- AuCa intermetallic (space group Cmcm, orthorhombic): WC D(E) averaged from about 0.2 eV below to about 0.2 eV above EF 0.544 states/eV per atom
- Rh3Zn intermetallic (space group P6_3/mmc, hexagonal): LDA calculated band gap Eg 0.0 eV
- cadmium aluminum tin oxide (CdAl2SnO6) (space group P-3m1, trigonal): SevenNet-0+D3(BJ) (machine-learned potential) bulk modulus 109 GPa
- MgRh2In (space group Fm-3m): r²SCAN elastic stiffness coefficient c44 95.10 GPa, Voigt-Reuss-Hill Poisson ratio ν_VRH 0.282, longitudinal wave speed cL in a polycrystal 5.330 km/s, speed of sound (shear waves, polycrystal) 2.935 km/s, Debye temperature ΘD from the average sound velocity 389.6 K
- Ga4AlP4As (space group I-4m2, tetragonal): MS0 E_form -0.5 eV/atom
- TiWCN (space group I4_1md, tetragonal): LDA (remark: doubtful: it includes the strain energy of another functional's geometry) E_form -0.9 eV/atom
- zinc oxide (ZnO), under biaxial strain of +2.4% in the (10-10) plane: MACE-MPA-0 (machine-learned potential) frequency of the lowest Γ-point optical mode (negative values denote imaginary frequencies) 92.69 cm-1
- V2Pd intermetallic (space group P4/nmm, tetragonal): PBEsol E_form -0.2 eV/atom